oxygen on the nitrogen site near the SiO2/Si3N4 interface, 0.5 Å into the amorphous Si3N4 from interface 2, at a site bonded to 3 Si by HSE06 (remark: one site in one model; this method missed its lab check) → vertical CTL (0 → -1) referenced to the VBM of a-Si3N4 3.81 eV, reorganization energy in the final charge state, q = 0 → -1 1.16 eV, vertical CTL (-1 → 0) referenced to the VBM of a-Si3N4 1.39 eV, reorganization energy in the final charge state, q = -1 → 0 1.26 eV, ΔQ = (Σ mi ΔR_i²)^½ between charge states 0 and -1 2.8 amu^½ Å
amorphous InGaZnO_x (In/Ga/Zn molar ratio 5/1/3), O atom (bonded to 3 In and 1 Zn; 2.49 Å from the defect) at an O vacancy holding one H (charge -1; as H on metal; the missing O was bonded to 4 In; nearest metals In at 1.7 Å, In at 1.8 Å, In at 2.2 Å, In at 2.4 Å and Zn at 3.2 Å) by HSE06 on r2SCAN geometries (remark: such values missed their lab check; a learned potential made the glass; it may ionize in a larger cell; metals trap two of the electrons, and in HSE06 such forms are almost never as stable as charge +1) → ¹⁷O quadrupole coupling constant (C_Q) 2.05 MHz
CoSi2 in Fm-3m, randomly placed F atoms on Co sites, 5.8 per 100 lattice sites, or 17% of the Co sites by PBEsol (remark: many defects may have changed form on relaxing; not fully relaxed) → calculated density 4.67 g/cm^3, ΔV/V0 vs. the defect-free crystal with equal site count (uncertainty ≥ 0.5 percentage points) 2.3 %
rhombohedral LaAlO3 in R-3c, Ru migration by the interstitial mechanism, path: the lowest for long-range travel, charge +1 by HSE06 (remark: rough, as the host's stress is far from linear; a rival form or path lies close; the supercell may bias an open shell's anisotropy; an unconfirmed saddle; depends on the cell's size; not checked against measurements) → lowest principal value of the migration dipole tensor, P_saddle − ⟨P_ground⟩ with the ground state averaged over its orientations (positive when it dilates the lattice) -8.3 eV, intermediate principal value of the saddle-point elastic dipole tensor relative to the orientation-averaged ground state (positive = expansive) 10.6 eV, highest principal value of the activation elastic dipole tensor (saddle point minus orientation-averaged ground state, positive for expansion) 16.1 eV
HCHO* → HCO* + H* on Rh(111) precovered with 3.0 CH2CHCH2/nm², 1.01 nm² cell by harmonic transition-state theory on rev-vdW-DF2 (remark: this method missed its lab check on clean surfaces' barriers) → log10 k_fwd (s⁻¹) at 200 °C 13.0, log10 k_fwd (s⁻¹) at 300 °C 13.1, log10 k_fwd (s⁻¹) at 400 °C 13.1, log10 kb (s⁻¹ per site, unit coverages) at 300 °C 6.8
amorphous HfO2 with 6.7 OH per nm², surface Hf atom (bonded to 7 O, and to Si of the adsorbate; 3.3 Å below the adsorbate-free surface's top heavy atom) beside intact adsorbed SiH2, coverage 0.84 per nm² by HSE06 ΔSCF on r2SCAN+rVV10 geometries (remark: its lab check passed, but had no case like this; one small patch, and a learned potential made the glass; at best metastable, as a reacted form is lower; a bond of the surface opens; less sure for a transition metal in a compound) → Hf 4f7/2 chemical shift referenced to the substrate's own Hf 4f7/2 line -0.59 eV
regular O atom (as a self-trapping site) near the interface of SiO2 on the polar faces of 4H-SiC, 0.9 Å into the amorphous SiO2 from interface 1, the Si face, (0001), of 4H-SiC against SiO2, at a site bonded to 2 Si, Fermi level at the VBM of 4H-SiC by HISS (remark: one site in one model; not checked against measurements) → formation energy from the neutral site as built, charge 0 0.00 eV
HZO (HfZrO4) in Pc, Al-Si pair (AlHf–SiHf), polar orthorhombic phase, Hf and Zr in alternate (001) planes, charge 0, spin 1/2, about C1 symmetry, nucleus: O with 2 Hf at 2.04 to 2.13 Å and 1 Zr at 2.15 Å, 4.85 Å from the atom with the most spin by HSE06 (remark: a lower, rearranged state exists) → ¹⁷O A_iso -3.40 MHz, anisotropic part b of the ¹⁷O hyperfine interaction (A∥ = a_iso + 2b) -2.74 MHz, ¹⁷O quadrupolar coupling constant CQ 1.45 MHz, electric field gradient asymmetry parameter 0.47, spin-up minus spin-down electron count in the atom's Voronoi cell 0.015 electrons, PAW-sphere s spin population of the atom 0.001 electrons